Calculated properties

[r2SCAN] δ3-MoN, under biaxial strain of -3% in the (0001) plane: mean density of states in a window of roughly ±0.4 eV centred on E_F = 0.414 states/eV per atom
[revPBE] BCT-ZnO, uniaxial [100] strain of -1.5%: calculated bandgap = 0.88 eV; vs experimental value: unstrained ZnO (phase not stated): band gap = 3.4 eV (Zn-excess phosphor)
[LAK] TlGaBi2 in P4/mmm, uniaxial [100] strain of +1.6%: mean density of states in a window of roughly ±0.2 eV centred on E_F = 0.486 states/eV per atom, uniaxial stress (tension positive) = 0.428 GPa
[r2SCAN] IrCo3Si4 in R3: V/N = 11.3 Å^3/atom